Computed values

TiMoO₂(PO₄)₂ (P4/n) by r2SCAN+rVV10 -> mean atomic volume 11 Å³/atom